DFT results

When IrP3O9 (space group No. 2) is calculated with derived from a search for surface states (r²SCAN) (remark: may differ on a face or cut of like energy), the fraction of the bulk semilocal band gap retained at the surface is 43 %.

We ran r²SCAN on MgCoNi (space group No. 63) and found that its crystal density is 6.00 g/cm3, its energy above the convex hull of competing phases is 34 meV/atom, its cohesive energy per atom is 3.76 eV per atom and its density of states at the Fermi energy is 0.60 per eV per atom.

When Pb2Pa2O7 (space group P1) is calculated with HSE, the theoretical E_gap is 3.08 eV.

When a (11-21)-oriented TmMgIn surface (space group No. 189) is calculated with the study of a molecule's splitting in DFT (r²SCAN, on a path from the gas that only a learned potential relaxed) (remark: on the MgIn side of (11−21)), the ΔE‡_diss from H2(g) (r²SCAN) is 0 eV.

When Fe2(C2O4)(HPO4)2·2H2O (space group No. 2) is calculated with r²SCAN+U+rVV10, the net spin moment is 0.00 Bohr magnetons per atom.

When strontium monofluorophosphate (SrPO3F) (space group No. 14) is calculated with HSE, the theoretical smallest direct band-gap energy E_g,dir is 7.45 eV, the crystal density is 3.68 g/cm3 and the energy above the convex hull of competing phases is 9 meV/atom.

When a (310)-oriented CsCl-type ScRu surface is calculated with r²SCAN, the E_vac − E_F is 3.53 eV.

When PdSi26C27 (space group No. 216) is calculated with r²SCAN (remark: the magnetic order is undecided), the net spin moment is 0.00 Bohr magnetons per atom.

We ran r²SCAN on the (210) surface of Ti6AuSb (space group Pm-3) and found that its surface formation energy is 1.87 J m-2.

We ran the study of a defect in HSE06 (with r²SCAN's lattice and size correction) on Cl in an interstitial position (Cl(i)) in InAsS4 (space group No. 82) and found that its HSE06 donor charge transition level below the conduction band minimum is 1.55 eV, its defect acceptor ionization energy E_A − E_V calculated with HSE06 is 1.59 eV and its deepest defect transition level measured from the nearer of the VBM and CBM (HSE06) is 1.55 eV.

When a (010)-oriented Ba15SrZr12Ti4O48 surface (space group No. 8) is calculated with r²SCAN, the surface formation energy is 1.33 J m-2.

When Tb2MgPd2 (space group No. 127) is calculated with r²SCAN, the crystal density is 8.31 g/cm3, the energy above the convex hull of competing phases is -1 meV/atom and the density of states at the Fermi energy is 0.69 per eV per atom.